Calculated properties

Formula & Case & Method & Remark & Result \\
\hline
amorphous GaZnO_x (Ga/Zn = 1/2) & Ga atom (bonded to 4 O at 1.83 to 1.87 Å) (the highest in coupling of 3 such), defect-free quenched configuration #5 & r2SCAN with semicore states & such values missed their lab check; a learned potential made the glass & ⁷¹Ga quadrupolar coupling constant C_Q 17.5 MHz \\
amorphous GaZnO_x (Ga/Zn = 5/1) & Ga atom (bonded to 4 O; 3.23 Å from the defect) at interstitial H (charge -1; as a hydroxyl; nearest metals Ga at 2.4 Å, Ga at 2.5 Å, Ga at 2.8 Å, Ga at 3.0 Å and Ga at 3.2 Å) & LAK on r2SCAN geometries & such values missed their lab check; a learned potential made the glass; metals trap two of the electrons; includes a lasting rearrangement of the glass & ⁷¹Ga quadrupolar coupling constant C_Q -13.1 MHz \\
amorphous GaZnO_x (Ga/Zn = 2/1) & Ga atom (bonded to 4 O at 1.82 to 1.87 Å), defect-free quenched configuration #5 & LAK on r2SCAN geometries & such values missed their lab check; a learned potential made the glass; the sign means little, as η is near 1 & ⁷¹Ga quadrupolar coupling constant C_Q -10.4 MHz \\
amorphous indium gallium zinc oxide with an atomic ratio of In:Ga:Zn = 3:2:1 & Ga atom (bonded to 6 O at 1.91 to 2.16 Å), defect-free quenched configuration #5 & LAK on r2SCAN geometries & such values missed their lab check; a learned potential made the glass & ⁷¹Ga quadrupolar coupling constant C_Q 16.2 MHz \\
Ga2O3 in the amorphous phase & Ga atom (bonded to 5 O at 1.89 to 2.07 Å), defect-free quenched configuration #7 & r2SCAN with semicore states & such values missed their lab check; a learned potential made the glass & ⁷¹Ga quadrupolar coupling constant C_Q -18.2 MHz \\
amorphous InGaO_x (In/Ga = 1/5) & Ga atom (bonded to 5 O and 1 H; to 6 O without the defect; 2.13 Å from the defect) at an O vacancy holding one H (charge +1; as H on metal; the missing O was bonded to 3 Ga; nearest metals Ga at 2.0 Å, Ga at 2.1 Å, Ga at 2.2 Å, In at 3.5 Å and In at 3.7 Å) & DFT (r2SCAN) & such values missed their lab check; a learned potential made the glass; the sign means little, as η is near 1 & ⁷¹Ga quadrupolar coupling constant C_Q -12.2 MHz; quadrupolar asymmetry parameter ηQ 0.95 \\
amorphous indium gallium zinc oxide with an atomic ratio of In:Ga:Zn = 2:3:1 & Ga atom (bonded to 5 O; 3.84 Å from the defect) at an O vacancy holding one H (charge -1; as H on metal; the missing O was bonded to 1 In, 1 Ga and 1 Zn; nearest metals In at 1.8 Å, Zn at 2.1 Å, Ga at 2.3 Å, In at 3.2 Å and In at 3.3 Å) & LAK on r2SCAN geometries & such values missed their lab check; a learned potential made the glass; it may ionize in a larger cell; metals trap two of the electrons, and in HSE06 such forms are almost never as stable as charge +1; includes a lasting rearrangement of the glass & ⁷¹Ga quadrupolar coupling constant C_Q -11.7 MHz \\
amorphous indium gallium zinc oxide with an atomic ratio of In:Ga:Zn = 1:3:6 & Ga atom (bonded to 4 O; 3.57 Å from the defect) at interstitial H (charge -1; as H on metal; nearest metals In at 1.8 Å, Zn at 1.9 Å, Zn at 2.5 Å, Zn at 3.0 Å and Zn at 3.0 Å) & HSE06 on r2SCAN geometries & such values missed their lab check; a learned potential made the glass; usually not the lowest form at this charge & ⁷¹Ga quadrupolar coupling constant C_Q -14.5 MHz \\